Calculated properties

monoclinic Co2Cu4Al5In3 (C2); r2SCAN; calculated band-gap energy: 0.00 eV
tetragonal VFe8 (I4/mmm), (001) biaxial strain, ε = -0.75%; PBEsol+DMFT; maximum long-time d-shell magnetic moment in the paramagnetic phase: 1.622 μB; largest instantaneous d-shell moment m_inst: 2.261 μB
cubic Sc2PdZn (Fm-3m); PBEsol (remark: doubtful: differences from other cells or methods may come from unequal k-meshes, smearings or other settings; without LO-TO splitting); highest-frequency Γ mode without LO–TO splitting: 229 1/cm
Sc5AlN6 (P4/mmm); PBEsol; heat of formation: -1.91 eV atom⁻¹
hexagonal MnNi6Ga (P-6m2); PBEsol; volume per atom: 10.9 Å3/atom
Sc3AlGaN5 (Imm2); MN15; calculated minimum direct band gap: 3.878 eV
rhombohedral Ir4Mn (R-3m); N12 (remark: not the ground state); density of states within about 0.2 eV of the Fermi energy: 1.095 states/eV per atom; spin polarization ratio near the Fermi energy: 1.50 %; highest spin magnetic moment among all atomic sites: 1.001 μB
MnRuSi (Cm); SevenNet-l3i5 (machine-learned potential); volume per atom: 12.3 Å3/atom
monoclinic Mg2SnCdSe4 (C2/m), ε_biax = +1.5% in the (010) plane, all other strains zero; B3LYP; calculated band-gap energy: 1.22 eV
tetragonal GeSc2Te4 (I-4m2); HSE06; calculated band-gap energy: 0.78 eV
monoclinic HfZr2PdNi3Sb4 (Pm), ε_biax = +1.6% in the (001) plane, all other strains zero; r2SCAN-L; density of states within about 0.4 eV of the Fermi energy: 0.479 states/eV per atom
orthorhombic Rh7Pt (Fmm2); LAK (remark: doubtful: it includes the strain energy of another functional's geometry); heat of formation: 0.09 eV atom⁻¹